Computed values

crystal, system, theory, remark, result
a-Si3N4 with 4.3 NH2/nm² and 4.3 NH/nm², "reaction CHO2* + H* → HCOOH at a full inhibitor layer of HCOOH (bound by HCOOH + NH2* → CHO2* + NH3; 4.3 per nm²), slab cell with a surface area of 1.16 nm²", transition-state theory on HSE06-D3(BJ)//r2SCAN+rVV10, r2SCAN+rVV10 missed its lab check on layers' densities and losses; its edge-sharing tetrahedra may be unusually reactive; no saddle was found; one patch of a glass that a learned potential made; the loss may only thin the layer; the slab has a lower form; with estimated vibrations, "log10 of the site-normalized net reaction rate in s⁻¹ at 150 °C, with competing channels neglected -38.9; log10 of the site-normalized net reaction rate in s⁻¹ at 250 °C, with competing channels neglected -28.3; log10 of the site-normalized net reaction rate in s⁻¹ at 350 °C, with competing channels neglected -21.1; log10 of the site-normalized net reaction rate in s⁻¹ at 450 °C, with competing channels neglected -15.9"
bare molybdenum(110), "reaction SiMe3(NHSiMe3) → C6H18NSi2* + H* (by C-H scission; SiMe3(NHSiMe3) = hexamethyldisilazane), supercell area 1.12 nm², p_gas = 10 Pa", transition-state theory on optB88-vdW//r2SCAN+rVV10, r2SCAN+rVV10 missed its lab check on sticking probabilities; assumes that the H is carried off; with estimated vibrations, "log10 of the site-normalized net reaction rate in s⁻¹ at 150 °C, with competing channels neglected 3.8; log10 of the site-normalized net reaction rate in s⁻¹ at 250 °C, with competing channels neglected 2.7; log10 of the site-normalized net reaction rate in s⁻¹ at 350 °C, with competing channels neglected 2.0; log10 of the site-normalized net reaction rate in s⁻¹ at 450 °C, with competing channels neglected 1.5"
amorphous HfO2 surface bearing 6.7 OH groups per nm², "reaction O-H* + HfCp(NMe2)3 → O-Hf(C5H5)(NMe2)2* + HNMe2 (HfCp(NMe2)3 = (cyclopentadienyl)tris(dimethylamido)hafnium) at a full inhibitor layer of ethanethiol (bound by EtSH + OH* → C2H5S* + H2O; 3.3 per nm²), supercell area 1.19 nm², p_gas = 10 Pa", transition-state theory on ωB97M-V//r2SCAN+rVV10, "not checked against measurements; a surface atom is drawn up, over an unknown barrier; an unconfirmed saddle; one patch of a glass that a learned potential made; with estimated vibrations", "log10 of the site-normalized net reaction rate in s⁻¹ at 150 °C, with competing channels neglected -1.9; log10 of the site-normalized net reaction rate in s⁻¹ at 250 °C, with competing channels neglected -2.4; log10 of the site-normalized net reaction rate in s⁻¹ at 350 °C, with competing channels neglected -2.7"
bare tungsten(110), "reaction Hf(OtBu)4 → Hf(OtBu)3* + OtBu* (Hf(OtBu)4 = tetrakis(tert-butoxo)hafnium) at a full inhibitor layer of acetic acid (bound by AcOH → C2H3O2* + ½ H2; 7.4 per nm²), less one molecule per cell,, supercell area 1.48 nm², p_gas = 10 Pa", transition-state theory on rev-vdW-DF2//r2SCAN+rVV10, "not checked against measurements; from a constrained structure, not a true saddle; the final products' energy is unknown; the inhibitors move aside, over an unknown barrier; with estimated vibrations", "log10 of the site-normalized net reaction rate in s⁻¹ at 150 °C, with competing channels neglected -71.0; log10 of the site-normalized net reaction rate in s⁻¹ at 250 °C, with competing channels neglected -58.8; log10 of the site-normalized net reaction rate in s⁻¹ at 350 °C, with competing channels neglected -50.5"
Cu2O(100) with 5.6 bridging OH per nm² (a model of copper's native oxide), "reaction O-H* + HfI4 → O-HfI3* + HI, 1.43 nm² cell, gas at 10 Pa", transition-state theory on r2SCAN+rVV10, this method missed its lab check on sticking probabilities; includes a rearrangement of the surface; with estimated vibrations, "log10 of the site-normalized net reaction rate in s⁻¹ at 150 °C, with competing channels neglected 0.1; log10 of the site-normalized net reaction rate in s⁻¹ at 250 °C, with competing channels neglected 2.4; log10 of the site-normalized net reaction rate in s⁻¹ at 350 °C, with competing channels neglected 3.7; log10 of the site-normalized net reaction rate in s⁻¹ at 450 °C, with competing channels neglected 3.8"
clean TiN(100) surface, "reaction BuSH → SBu* + H* (by S-H scission, on the surface's metal atoms; BuSH = butanethiol), supercell area 1.16 nm², p_gas = 10 Pa", transition-state theory on optB88-vdW//r2SCAN+rVV10, r2SCAN+rVV10 missed its lab check on sticking probabilities; a structure isn't fully relaxed; assumes that the H is carried off, "log10 of the site-normalized net reaction rate in s⁻¹ at 150 °C, with competing channels neglected 4.3; log10 of the site-normalized net reaction rate in s⁻¹ at 250 °C, with competing channels neglected 3.8; log10 of the site-normalized net reaction rate in s⁻¹ at 350 °C, with competing channels neglected 3.3; log10 of the site-normalized net reaction rate in s⁻¹ at 450 °C, with competing channels neglected 2.9"
amorphous SiO2 surface bearing 4.1 OH groups per nm², "reaction WCl5 → WCl4* + Cl*, supercell area 1.45 nm², p_gas = 10 Pa", transition-state theory on rev-vdW-DF2//r2SCAN+rVV10, this method missed its lab check on sticking probabilities; one patch of a glass that a learned potential made; the slab has a lower form; with estimated vibrations, "log10 of the site-normalized net reaction rate in s⁻¹ at 150 °C, with competing channels neglected -24.4; log10 of the site-normalized net reaction rate in s⁻¹ at 250 °C, with competing channels neglected -19.8; log10 of the site-normalized net reaction rate in s⁻¹ at 350 °C, with competing channels neglected -16.7; log10 of the site-normalized net reaction rate in s⁻¹ at 450 °C, with competing channels neglected -14.5"
amorphous Al2O3 surface bearing 7.2 OH groups per nm², "reaction C4H10O3P* + H2 → BuPO3H2 + H* at a full inhibitor layer of butylphosphonic acid (bound by BuPO3H2 + OH* → PC4H10O3* + H2O; 5.4 per nm²), supercell area 1.11 nm², p_gas = 10 Pa", transition-state theory on ωB97M-V//r2SCAN+rVV10, r2SCAN+rVV10 missed its lab check on layers' densities and losses; a higher saddle may lie on the way; one patch of a glass that a learned potential made; other bonds change too; the loss may only thin the layer; the reference surface relaxed to a lower form; the slab has a lower form, "log10 of the site-normalized net reaction rate in s⁻¹ at 150 °C, with competing channels neglected -22.3; log10 of the site-normalized net reaction rate in s⁻¹ at 250 °C, with competing channels neglected -16.6; log10 of the site-normalized net reaction rate in s⁻¹ at 350 °C, with competing channels neglected -13.4; log10 of the site-normalized net reaction rate in s⁻¹ at 450 °C, with competing channels neglected -11.2"
buckled-dimer p(2×2) phase of the clean (100) face of silicon, "reaction SiH4 → SiH3* + H*, supercell area 1.18 nm², p_gas = 10 Pa", transition-state theory on optB88-vdW//r2SCAN+rVV10, r2SCAN+rVV10 missed its lab check on sticking probabilities; a lower path may exist, "log10 of the site-normalized net reaction rate in s⁻¹ at 150 °C, with competing channels neglected 1.9; log10 of the site-normalized net reaction rate in s⁻¹ at 250 °C, with competing channels neglected 1.9; log10 of the site-normalized net reaction rate in s⁻¹ at 350 °C, with competing channels neglected 1.9; log10 of the site-normalized net reaction rate in s⁻¹ at 450 °C, with competing channels neglected 1.9"
bare Ru(0001), "reaction Ru(dmbd)(CO)3 → Ru(dmbd)(CO)2* + CO* (Ru(dmbd)(CO)3 = tricarbonyl(2,3-dimethylbutadiene)ruthenium) at a full inhibitor layer of ethanol (bound by EtOH → C2H5O* + ½ H2; 5.7 per nm²), 1.57 nm² cell, gas at 10 Pa", transition-state theory on rev-vdW-DF2//r2SCAN+rVV10, "not checked against measurements; from a constrained structure, not a true saddle; the inhibitors move aside, over an unknown barrier; the top may be a constrained point on the way into the layer; with estimated vibrations", "log10 of the site-normalized net reaction rate in s⁻¹ at 150 °C, with competing channels neglected -16.4; log10 of the site-normalized net reaction rate in s⁻¹ at 250 °C, with competing channels neglected -13.7; log10 of the site-normalized net reaction rate in s⁻¹ at 350 °C, with competing channels neglected -11.9"
bare copper(111), "reaction RuO4 → RuO3* + O* at a full inhibitor layer of benzenethiol (bound by PhSH → C6H5S* + ½ H2; 5.4 per nm²), less one molecule per cell,, supercell area 1.48 nm², p_gas = 10 Pa", transition-state theory on optB88-vdW//r2SCAN+rVV10, "not checked against measurements; from a constrained structure, not a true saddle; the adsorbed precursor is ionized, so this holds only at about one per cell; the inhibitors move aside, over an unknown barrier; the top may be a constrained point on the way into the layer; with estimated vibrations", "log10 of the site-normalized net reaction rate in s⁻¹ at 150 °C, with competing channels neglected -2.9; log10 of the site-normalized net reaction rate in s⁻¹ at 250 °C, with competing channels neglected -2.2; log10 of the site-normalized net reaction rate in s⁻¹ at 350 °C, with competing channels neglected -1.7"
amorphous Ta2O5 surface bearing 4.7 OH groups per nm², "reaction [C4H9S]* + Ru(tmm)(CO)3 → [C4H9S]Ru(tmm)(CO)2* + CO (Ru(tmm)(CO)3 = tricarbonyl(trimethylenemethane)ruthenium) at a full inhibitor layer of butanethiol (bound by BuSH + OH* → C4H9S* + H2O; 3.1 per nm²), less one molecule per cell,, supercell area 1.27 nm², p_gas = 10 Pa", transition-state theory on rev-vdW-DF2//r2SCAN+rVV10, not checked against measurements; an unconfirmed saddle; one patch of a glass that a learned potential made; the slab has a lower form; with estimated vibrations, "log10 of the site-normalized net reaction rate in s⁻¹ at 150 °C, with competing channels neglected -15.3; log10 of the site-normalized net reaction rate in s⁻¹ at 250 °C, with competing channels neglected -12.7; log10 of the site-normalized net reaction rate in s⁻¹ at 350 °C, with competing channels neglected -10.8"
wurtzite CoO(0001) with 5.7 bridging OH per nm² (a model of native cobalt oxide), "reaction pyridine → C5H4N* + H* (by C-H scission), supercell area 1.40 nm², p_gas = 10 Pa", transition-state theory on HSE06-D3(BJ)//r2SCAN+rVV10, "r2SCAN+rVV10 missed its lab check on sticking probabilities; a by-product's leaving isn't counted; a lower path may exist; includes a rearrangement of the surface; other bonds change too; the product can fall back, so it assumes a further step that takes 1 s", "log10 of the site-normalized net reaction rate in s⁻¹ at 150 °C, with competing channels neglected -5.8; log10 of the site-normalized net reaction rate in s⁻¹ at 250 °C, with competing channels neglected -7.2; log10 of the site-normalized net reaction rate in s⁻¹ at 350 °C, with competing channels neglected -8.1; log10 of the site-normalized net reaction rate in s⁻¹ at 450 °C, with competing channels neglected -8.7"